DFT results

LiAu2P (I41/amd) was studied in r2SCAN+rVV10, where its volume equals 19.7 Å³ per atom.
Within GGA-PBE, intermetallic HfMn2 (No. 227) is found to have a calculated band gap of 0.00 eV.
NaPdTl (Pmmm) (no spin) was studied in r²SCAN, where its formation energy equals -0.20 eV per atom.
Within r2SCAN+rVV10, PdS2Cl6 (No. 12) is found to have a magnetic moment of 0.00 μB per atom.